First-principles data

| crystal | space group | case | theory | remark | result |
|---|---|---|---|---|---|
| cubic diamond (C) | - | cadmium substitutional, charge -1, spin 1/2, about C3v symmetry, nucleus: C with 4 C at 1.52 to 1.54 Å, 3.67 Å from the atom with the most spin, mean of 3 alike | PBEsol on HSE06 geometries | a mean over unlike nuclei or directions | isotropic ¹³C hyperfine coupling constant 5.23 MHz; b(¹³C) (where A∥ = a + 2b) 1.06 MHz; integrated spin magnetization in the atom's Voronoi volume 0.007 electrons |
| monoclinic HfO2 | P21/c, no. 14 | pair made of an oxygen vacancy and zirconium replacing hafnium, charge -1, spin 1/2, on the O site with 4 Hf at a mean 2.20 Å, about C1 symmetry, nucleus: Hf with 7 O at 2.04 to 2.25 Å, 5.74 Å from the atom with the most spin | PBEsol on HSE06 geometries | hardly checked against measurements for such a metal; the orbital term is left out, and may be large; the isotropic part lacks core polarization | isotropic hyperfine coupling constant of ¹⁷⁷Hf 19.6 MHz; ¹⁷⁷Hf anisotropic hyperfine parameter b (A∥ = a + 2b) -0.48 MHz |